Computed values

| formula | symmetry | method | result |
|---|---|---|---|
| CrP5O15 | Pc, no. 7 | hybrid DFT (HSE06) | largest magnitude of the magnetisation integrated over one Cr-centred atomic sphere 2.44 μ_B; largest magnitude of the magnetisation integrated over one O-centred atomic sphere 0.44 μ_B |
| KLi2MnBr6 | P-1, no. 2 | hybrid DFT (HSE06) | largest magnitude of the magnetisation integrated over one Mn-centred atomic sphere 3.98 μ_B |
| CsCrTiF6 | C2, no. 5 | hybrid DFT (HSE06) | largest magnitude of the magnetisation integrated over one Cr-centred atomic sphere 3.14 μ_B; largest magnitude of the magnetisation integrated over one Ti-centred atomic sphere 0.71 μ_B |
| SrMg30MnO32 | P4/mmm, no. 123 | hybrid DFT (HSE06) | largest magnitude of the magnetisation integrated over one Mn-centred atomic sphere 4.20 μ_B |